Calculated properties

[r²SCAN+rVV10] monoclinic KAsH₂ (P2₁): theoretical density = 2.36 g/cc, ΔE vs. competing phases = -1 meV/atom, cohesive energy = 2.46 eV atom⁻¹
[r²SCAN+rVV10] orthorhombic beryllium polyphosphate (Aea2): min. optical phonon freq. (Γ point) = 82 cm^-1, highest optical phonon frequency for q → 0 including the nonanalytic term = 1342 cm^-1
[DFT (PBE)] trigonal IrNaS₂ (P3̄m1): theoretical density = 6.31 g/cc, ΔE vs. competing phases = -63 meV/atom, cohesive energy = 4.34 eV atom⁻¹
[r²SCAN+rVV10] trigonal CuLi₃Br₃Cl (P3m1): theoretical density = 3.29 g/cc, ΔE vs. competing phases = 34 meV/atom, cohesive energy = 3.30 eV atom⁻¹